HISS+SOC run on MgNb2Ti in P4/mmm finished: lowest optical phonon at the zone centre (negative if imaginary) = 94.77 cm⁻¹